Simulation summary

Ag₄MgO₈Pd₃ in C2/m, monoclinic was studied in r2SCAN meta-GGA, where its states at the Fermi level equals 0.27 per eV per atom.

Within r2SCAN meta-GGA, Ca3IrAl3Si2 in P-62m is found to have an interband ε2 (3 eV) of 12 and an interband ε2 (5 eV) of 7.3.

HgAtF in P-1 was studied in r2SCAN+rVV10, where its hole density of states mass equals 4.4 m_e, its effective density of valence states at 300 K equals 2.3e+20 per cm³ and its distance to the next valence band equals 0.11 eV.

Within r2SCAN meta-GGA, Al₄Fe₅ in I4/mmm, tetragonal is found to have an electrons per atom (filled shells, Fe 3d) of 6.8, a band centre from the Fermi level (filled shells, Fe 3d) of -2.78 eV, an electrons per atom (filled shells, Al 3p) of 2.4 and a band centre from the Fermi level (filled shells, Al 3p) of -4.20 eV.

AuCoSe₂ in P2₁/m, monoclinic was studied in r2SCAN meta-GGA, where its mean Bader basin volume (Co) equals 10.2 Å³, its mean Bader basin volume (Au) equals 26.6 Å³ and its mean Bader basin volume (Se) equals 21.1 Å³.

Within r2SCAN+rVV10, C₁₀H₈Au₂Br₆N₂ in C2/c, monoclinic is found to have a mean Bader basin volume (N) of 11.9 Å³, a mean Bader basin volume (H) of 6.1 Å³, a mean Bader basin volume (Au) of 22.0 Å³, a mean Bader basin volume (C) of 10.3 Å³ and a mean Bader basin volume (Br) of 35.7 Å³.

Within r2SCAN meta-GGA, CuZn2F6 in P42/mnm (remark: elastically unstable) is found to have an elastic constant (C11) of 133 GPa, an elastic constant (C12) of 105 GPa, an elastic constant (C13) of 100 GPa, an elastic constant (C33) of 189 GPa, an elastic constant (C44) of -22.7 GPa and an elastic constant (C66) of 88.9 GPa.

NpRb₂Se₄Y in P2/m, monoclinic was studied in r2SCAN+rVV10, where its magnetisation equals 0.19 T.